CdGeO3 perovskite in Pnma by DD-r2SCANH -> calculated width of the largest electronic gap close to EF 3.841 eV, calculated energy of the lowest unoccupied state relative to the highest occupied state 3.841 eV
SnCuY3SeS6 in P1, middle pair by AM05 -> calculated width of the largest electronic gap close to EF 1.539 eV, calculated energy of the lowest unoccupied state relative to the highest occupied state 1.539 eV
Ga3Al4P6As in R3m, neutral Al-on-Ga antisite (next to 1 As and 3 P), 42-atom cell by TPSS -> calculated width of the largest electronic gap close to EF 1.185 eV, calculated energy of the lowest unoccupied state relative to the highest occupied state 1.185 eV
Ga3As2Sb in P21, In substituting for Ga (site 1 of 3), 1 in 12 by HSEsol+SOC -> calculated width of the largest electronic gap close to EF 0.663 eV, calculated energy of the lowest unoccupied state relative to the highest occupied state 0.663 eV
akimotoite (MgSiO3) in R-3 by DSH -> calculated width of the largest electronic gap close to EF 10.06 eV, calculated energy of the lowest unoccupied state relative to the highest occupied state 10.06 eV; vs measured: MgSiO3 (enstatite, Pbca): band gap = 8.8 eV (300 K, normal-incidence specular reflectance)
ferrous pyrophosphate in C2/m, neutral oxygen vacancy defect (Vac_O) (site 1 of 3), 33-atom cell by DFT-r2SCAN -> calculated width of the largest electronic gap close to EF 1.018 eV, calculated energy of the lowest unoccupied state relative to the highest occupied state 0.766 eV
NaBa3TaO6 in R-3c, Sb substituting for Ta, 1 in 4 by vdW-DF3-opt1 -> calculated width of the largest electronic gap close to EF 3.487 eV, calculated energy of the lowest unoccupied state relative to the highest occupied state 3.487 eV
SrGa2S4 in Cccm, As substituting for S (site 1 of 2), 1 in 32 by HSEsol -> calculated width of the largest electronic gap close to EF 1.855 eV, calculated energy of the lowest unoccupied state relative to the highest occupied state 1.367 eV, total magnetic moment per cell 1 μB, maximum spin magnetic moment on a single atom 0.362 μB; vs measured: undoped SrGa2S4 (orthorhombic, Fddd): band gap = 4.4 eV
KRbI2O6 in Pm, neutral oxygen vacancy defect (Vac_O) (1-fold site), 30-atom cell by DFT-HSE06 -> calculated width of the largest electronic gap close to EF 3.285 eV, calculated energy of the lowest unoccupied state relative to the highest occupied state 3.285 eV
GeS2 in P42/nmc, Se substituting for S, 1 in 16 by r2SCAN+rVV10 -> calculated width of the largest electronic gap close to EF 1.169 eV, calculated energy of the lowest unoccupied state relative to the highest occupied state 1.169 eV; vs measured: undoped GeS2 (phase not stated): band gap = 3.4 eV
HSbS2 in P-1, neutral hydrogen vacancy defect (Vac_H), 32-atom cell by DD-r2SCANH (remark: doubtful) -> calculated width of the largest electronic gap close to EF 0.974 eV
magnesium thallium tin sulfide (MgTl2SnS4) in I-42m, titanium atom occupying a tin lattice site (Ti_Sn), 1 in 4 by GW (G0W0@HSE06) -> calculated width of the largest electronic gap close to EF 2.108 eV, calculated energy of the lowest unoccupied state relative to the highest occupied state 2.108 eV